DFT results

crystal	symmetry	case	functional	remark	result
HfO2	Pca21, orthorhombic	complex of a substitutional silicon impurity at the hafnium site and interstitial oxygen, charge +1, spin 1/2, about C1 symmetry, nucleus: O with 1 O at 1.31 Å, 1 Si at 1.81 Å and 1 Hf at 2.87 Å, part of the defect and with the most spin	HSE06	the electron may be partly the host's own	isotropic part of the ¹⁷O hyperfine tensor -55.3 MHz; ¹⁷O dipolar hyperfine coupling T (A∥ = a_iso + 2T) -101 MHz; e²qQ/h for ¹⁷O 13.2 MHz; EFG asymmetry parameter η 0.87; Voronoi spin population of the atom 0.560 electrons; atomic s spin population ρs (PAW sphere) 0.010 electrons
m-ZrO2	-	complex of a substitutional germanium impurity at the zirconium site and the fluorine interstitial, charge 0, spin 1/2, about C1 symmetry, nucleus: O with 1 O at 2.07 Å and 3 Zr at 2.21 to 2.25 Å, part of the defect and with the most spin	DD-PBE0 on HSE06 geometries	a lower, rearranged state exists	isotropic part of the ¹⁷O hyperfine tensor -51.3 MHz; ¹⁷O dipolar hyperfine coupling T (A∥ = a_iso + 2T) -96.4 MHz; e²qQ/h for ¹⁷O -8.94 MHz; Voronoi spin population of the atom 0.605 electrons